Simulation summary

* amorphous phase of In-Ga-Zn-O with 2:1:3 cation stoichiometry, Zn atom (bonded to 4 O; 3.56 Å from the defect) at interstitial H (charge +1; as a hydroxyl; nearest metals Ga at 2.4 Å, Zn at 2.6 Å, Zn at 2.7 Å, In at 2.7 Å and Ga at 3.0 Å): r2SCAN meta-GGA (remark: not checked against measurements; a learned potential made the glass; without the cell's charged background, about 0.2 eV higher per unit of positive charge; with the core hole its sign may differ) initial-state chemical shift of the Zn 1s binding energy from its mean in the defect-free film 0.22 eV, initial-state Zn 1s core-level binding energy shift relative to the same atom in the defect-free structure 0.00 eV
* clean W(110), C atom (bonded to 2 H and 2 C; C-C 1.51 to 1.52 Å) of intact adsorbed BuSH, areal coverage of 0.88 per square nanometer: RPBE ΔSCF on r2SCAN+rVV10 geometries (remark: not checked against measurements; at best metastable, as a reacted form is lower) core-level C 1s binding-energy shift (relative to C bonded to 2 H and 2 C in gaseous BuSH, 1.52 and 1.53 Å from its heavy neighbours, after adding the adsorbate-free surface's work function) -0.98 eV